Calculated properties

| crystal | system | theory | remark | mean energy of the Sc d level in the conduction band (above the valence band edge) [eV] | bottom of the Sc d level in the conduction band (above the valence band edge) [eV] | top of the Sc d level in the conduction band (above the valence band edge) [eV] | filling of the Sc d level in the conduction band [%] | share on Sc of the Sc d level in the conduction band [%] |
|---|---|---|---|---|---|---|---|---|
| Sc-doped InAs (F-43m, 5.6×10²⁰ cm⁻³, 3.12% of In sites substituted) | periodic array of neutral dopants, at the undoped r2SCAN+rVV10 lattice, no spin-orbit coupling | r2SCAN | not checked against measurements | 2.01 | 1.73 | 2.58 | 0.0 | 45 |